{"compound": "interstitial H2 molecule in a-InGaZnO of composition In:Ga:Zn = 1:1:2", "system": "mean over sites beside voids", "method": "HSE06 + transition-state theory with r2SCAN prefactors", "remark": "a learned potential made the glass; not checked against measurements", "lg of the lowest-barrier H2 hop rate in s⁻¹ at 100 °C and charge 0": 0.0, "lg of the lowest-barrier H2 hop rate in s⁻¹ at 250 °C and charge 0": 3.6, "lg of the lowest-barrier H2 hop rate in s⁻¹ at 400 °C and charge 0": 5.5}
{"compound": "interstitially incorporated H2 molecule in amorphous indium-zinc oxide (In:Zn molar ratio of 1:2)", "system": "mean over sites beside voids", "method": "DD-PBE0 + transition-state theory with r2SCAN prefactors", "remark": "a learned potential made the glass; not checked against measurements", "lg of the lowest-barrier H2 → metal–H + hydroxyl rate in s⁻¹, 0 charge state, 100 °C": 7.2, "lg of the lowest-barrier H2 → metal–H + hydroxyl rate in s⁻¹, 0 charge state, 250 °C": 8.5, "lg of the lowest-barrier H2 → metal–H + hydroxyl rate in s⁻¹, 0 charge state, 400 °C": 9.3}
{"compound": "H at an interstitial site in amorphous InGaZnO4 formed by cooling at 3 K/ps", "system": "mean over sites", "method": "HSE06 (relaxed in HSE06) + transition-state theory with r2SCAN prefactors", "remark": "a learned potential made the glass; not checked against measurements; only 11 of 32 sites gave a value; in r2SCAN it would probably ionise first at some sites; a larger cell would probably lower r2SCAN's barrier at most sites", "order of magnitude (log10) of the per-second rate of the lowest-barrier hop from H on metal to hydroxyl at 100 °C, charge -1": -1.4, "order of magnitude (log10) of the per-second rate of the lowest-barrier hop from H on metal to hydroxyl at 250 °C, charge -1": 2.8, "order of magnitude (log10) of the per-second rate of the lowest-barrier hop from H on metal to hydroxyl at 400 °C, charge -1": 5.2}
{"compound": "H_i in a-In-Ga-Zn-O (In:Ga:Zn = 4:1:1)", "system": "mean over sites", "method": "DD-PBE0 + transition-state theory with r2SCAN prefactors", "remark": "a learned potential made the glass; not checked against measurements; in r2SCAN it would probably ionise first at some sites", "log10(rate/s⁻¹) at T = 100 °C, metal-bound H hopping to another metal by the lowest-barrier path, charge -1": 1.4, "log10(rate/s⁻¹) at T = 250 °C, metal-bound H hopping to another metal by the lowest-barrier path, charge -1": 4.7, "log10(rate/s⁻¹) at T = 400 °C, metal-bound H hopping to another metal by the lowest-barrier path, charge -1": 6.6}
{"compound": "H_i in a-In-Ga-Zn-O (In:Ga:Zn = 1:4:1)", "system": "mean over sites", "method": "DD-PBE0 + transition-state theory with r2SCAN prefactors", "remark": "a learned potential made the glass; not checked against measurements; in r2SCAN it would probably ionise first at some sites; a larger cell would probably lower r2SCAN's barrier at some sites", "order of magnitude (log10) of the per-second rate of the lowest-barrier hop from H on metal to hydroxyl at 100 °C, charge -1": -2.8, "order of magnitude (log10) of the per-second rate of the lowest-barrier hop from H on metal to hydroxyl at 250 °C, charge -1": 1.8, "order of magnitude (log10) of the per-second rate of the lowest-barrier hop from H on metal to hydroxyl at 400 °C, charge -1": 4.4}
{"compound": "interstitial H2 molecule in a-InGaZnO of composition In:Ga:Zn = 2:1:3", "system": "mean over sites beside voids", "method": "HISS + transition-state theory with r2SCAN prefactors", "remark": "a learned potential made the glass; not checked against measurements", "lg of the lowest-barrier H2 → metal–H + hydroxyl rate in s⁻¹, 0 charge state, 100 °C": 5.6, "lg of the lowest-barrier H2 → metal–H + hydroxyl rate in s⁻¹, 0 charge state, 250 °C": 7.5, "lg of the lowest-barrier H2 → metal–H + hydroxyl rate in s⁻¹, 0 charge state, 400 °C": 8.5}
{"compound": "one H atom captured in an O vacancy in a-InGaZnO_x (In:Ga:Zn = 3:1:1)", "system": "mean over sites", "method": "HISS + transition-state theory with r2SCAN prefactors", "remark": "a learned potential made the glass; not checked against measurements; in r2SCAN it would probably ionise first at some sites", "log10(rate/s⁻¹) at T = 100 °C, metal-bound H hopping to another metal by the lowest-barrier path, charge +1": -6.6, "log10(rate/s⁻¹) at T = 250 °C, metal-bound H hopping to another metal by the lowest-barrier path, charge +1": -0.9, "log10(rate/s⁻¹) at T = 400 °C, metal-bound H hopping to another metal by the lowest-barrier path, charge +1": 2.3}
{"compound": "two H trapped at one O vacancy in amorphous In–Ga–O with an In:Ga cation ratio of 3:1", "system": "mean over sites", "method": "HISS + transition-state theory with r2SCAN prefactors", "remark": "a learned potential made the glass; not checked against measurements; only 4 of 8 sites gave a value; a larger cell would probably lower r2SCAN's barrier at most sites", "log10 of the lowest-barrier hop rate per second, two H on metals → H2, charge 0, 100 °C": -5.7, "log10 of the lowest-barrier hop rate per second, two H on metals → H2, charge 0, 250 °C": -0.2, "log10 of the lowest-barrier hop rate per second, two H on metals → H2, charge 0, 400 °C": 2.9}
{"compound": "H_i in a-In-Ga-Zn-O (In:Ga:Zn = 2:1:1)", "system": "mean over sites", "method": "r2SCAN + transition-state theory", "remark": "a learned potential made the glass; not checked against measurements; in r2SCAN it would probably ionise first at some sites", "log10(rate/s⁻¹) at T = 100 °C, metal-bound H hopping to another metal by the lowest-barrier path, charge -1": 2.7, "log10(rate/s⁻¹) at T = 250 °C, metal-bound H hopping to another metal by the lowest-barrier path, charge -1": 5.7, "log10(rate/s⁻¹) at T = 400 °C, metal-bound H hopping to another metal by the lowest-barrier path, charge -1": 7.4}
{"compound": "oxygen vacancy (V_O) in amorphous indium gallium zinc oxide with In:Ga:Zn = 1:2:1", "system": "mean over sites", "method": "HSE06 (relaxed in HSE06) + transition-state theory with r2SCAN prefactors", "remark": "a learned potential made the glass; not checked against measurements", "log₁₀ Γ_v (Γ_v in s⁻¹), minimum-barrier vacancy hop, charge +2, T = 100 °C": 5.2, "log₁₀ Γ_v (Γ_v in s⁻¹), minimum-barrier vacancy hop, charge +2, T = 250 °C": 7.3, "log₁₀ Γ_v (Γ_v in s⁻¹), minimum-barrier vacancy hop, charge +2, T = 400 °C": 8.6}
{"compound": "two H trapped at one O vacancy in amorphous In–Zn–O with an In:Zn cation ratio of 1:1", "system": "mean over sites", "method": "HISS + transition-state theory with r2SCAN prefactors", "remark": "a learned potential made the glass; not checked against measurements; a larger cell would probably lower r2SCAN's barrier at most sites", "log10 of the lowest-barrier hop rate per second, two H on metals → H2, charge 0, 100 °C": -5.1, "log10 of the lowest-barrier hop rate per second, two H on metals → H2, charge 0, 250 °C": 0.0, "log10 of the lowest-barrier hop rate per second, two H on metals → H2, charge 0, 400 °C": 2.9}
{"compound": "O vacancy holding two H in amorphous In-Ga-Zn oxide (In:Ga:Zn = 1:3:6)", "system": "mean over sites", "method": "HSE06 (relaxed in HSE06) + transition-state theory with r2SCAN prefactors", "remark": "a learned potential made the glass; not checked against measurements", "log10(rate/s⁻¹) at T = 100 °C, metal-bound H hopping to another metal by the lowest-barrier path, charge 0": 2.7, "log10(rate/s⁻¹) at T = 250 °C, metal-bound H hopping to another metal by the lowest-barrier path, charge 0": 5.7, "log10(rate/s⁻¹) at T = 400 °C, metal-bound H hopping to another metal by the lowest-barrier path, charge 0": 7.4}
{"compound": "two H trapped at one O vacancy in amorphous Ga–Zn–O with an Ga:Zn cation ratio of 1:5", "system": "mean over sites", "method": "HSE06 (relaxed in HSE06) + transition-state theory with r2SCAN prefactors", "remark": "a learned potential made the glass; not checked against measurements", "log10 hop frequency per second over the lowest barrier taking two H bonded to metals to one H bonded to a metal plus a hydroxyl, charge 0, 100 °C": -11.5, "log10 hop frequency per second over the lowest barrier taking two H bonded to metals to one H bonded to a metal plus a hydroxyl, charge 0, 250 °C": -4.5, "log10 hop frequency per second over the lowest barrier taking two H bonded to metals to one H bonded to a metal plus a hydroxyl, charge 0, 400 °C": -0.5}
{"compound": "interstitial H in amorphous In-Ga oxide (In:Ga = 1:2)", "system": "mean over sites", "method": "HSE06 + transition-state theory with r2SCAN prefactors", "remark": "a learned potential made the glass; not checked against measurements", "log10 proton-transfer rate constant (s⁻¹) at 100 °C, O–H···O → O···H–O, lowest-barrier hop, q = +1": 3.8, "log10 proton-transfer rate constant (s⁻¹) at 250 °C, O–H···O → O···H–O, lowest-barrier hop, q = +1": 6.1, "log10 proton-transfer rate constant (s⁻¹) at 400 °C, O–H···O → O···H–O, lowest-barrier hop, q = +1": 7.6}
{"compound": "two H trapped at one O vacancy in amorphous In–Ga–O with an In:Ga cation ratio of 2:1", "system": "mean over sites", "method": "r2SCAN + transition-state theory", "remark": "a learned potential made the glass; not checked against measurements; in r2SCAN it would probably ionise first at most sites", "log10(rate/s⁻¹) at T = 100 °C, metal-bound H hopping to another metal by the lowest-barrier path, charge 0": 0.9, "log10(rate/s⁻¹) at T = 250 °C, metal-bound H hopping to another metal by the lowest-barrier path, charge 0": 4.4, "log10(rate/s⁻¹) at T = 400 °C, metal-bound H hopping to another metal by the lowest-barrier path, charge 0": 6.4}
{"compound": "H_i in a-In-Ga-Zn-O (In:Ga:Zn = 3:2:1)", "system": "mean over sites", "method": "DD-PBE0 + transition-state theory with r2SCAN prefactors", "remark": "a learned potential made the glass; not checked against measurements; in r2SCAN it would probably ionise first at some sites", "log10(rate/s⁻¹) at T = 100 °C, metal-bound H hopping to another metal by the lowest-barrier path, charge -1": 2.9, "log10(rate/s⁻¹) at T = 250 °C, metal-bound H hopping to another metal by the lowest-barrier path, charge -1": 5.8, "log10(rate/s⁻¹) at T = 400 °C, metal-bound H hopping to another metal by the lowest-barrier path, charge -1": 7.4}
{"compound": "O vacancy holding two H in amorphous Ga2O3", "system": "mean over sites", "method": "DD-PBE0 + transition-state theory with r2SCAN prefactors", "remark": "a learned potential made the glass; not checked against measurements", "log10 hop frequency per second over the lowest barrier taking two H bonded to metals to one H bonded to a metal plus a hydroxyl, charge 0, 100 °C": -5.0, "log10 hop frequency per second over the lowest barrier taking two H bonded to metals to one H bonded to a metal plus a hydroxyl, charge 0, 250 °C": 0.2, "log10 hop frequency per second over the lowest barrier taking two H bonded to metals to one H bonded to a metal plus a hydroxyl, charge 0, 400 °C": 3.2}
{"compound": "H_i in a-In-Ga-Zn-O (In:Ga:Zn = 10:1:1)", "system": "mean over sites", "method": "HISS + transition-state theory with r2SCAN prefactors", "remark": "a learned potential made the glass; not checked against measurements", "log10 proton-transfer rate constant (s⁻¹) at 100 °C, O–H···O → O···H–O, lowest-barrier hop, q = +1": 3.7, "log10 proton-transfer rate constant (s⁻¹) at 250 °C, O–H···O → O···H–O, lowest-barrier hop, q = +1": 6.3, "log10 proton-transfer rate constant (s⁻¹) at 400 °C, O–H···O → O···H–O, lowest-barrier hop, q = +1": 7.8}
{"compound": "interstitial H in amorphous In-Ga-Zn oxide (In:Ga:Zn = 2:3:1)", "system": "mean over sites", "method": "HSE06 + transition-state theory with r2SCAN prefactors", "remark": "a learned potential made the glass; not checked against measurements; only 13 of 32 sites gave a value; in r2SCAN it would probably ionise first at some sites; a larger cell would probably lower r2SCAN's barrier at some sites", "order of magnitude (log10) of the per-second rate of the lowest-barrier hop from H on metal to hydroxyl at 100 °C, charge -1": -1.0, "order of magnitude (log10) of the per-second rate of the lowest-barrier hop from H on metal to hydroxyl at 250 °C, charge -1": 3.1, "order of magnitude (log10) of the per-second rate of the lowest-barrier hop from H on metal to hydroxyl at 400 °C, charge -1": 5.4}
{"compound": "H at an interstitial site in amorphous Ga-Zn oxide (Ga:Zn = 1:1 at. ratio)", "system": "mean over sites", "method": "HSE06 + transition-state theory with r2SCAN prefactors", "remark": "a learned potential made the glass; not checked against measurements; in r2SCAN it would probably ionise first at some sites", "log10(rate/s⁻¹) at T = 100 °C, metal-bound H hopping to another metal by the lowest-barrier path, charge -1": 2.5, "log10(rate/s⁻¹) at T = 250 °C, metal-bound H hopping to another metal by the lowest-barrier path, charge -1": 5.5, "log10(rate/s⁻¹) at T = 400 °C, metal-bound H hopping to another metal by the lowest-barrier path, charge -1": 7.2}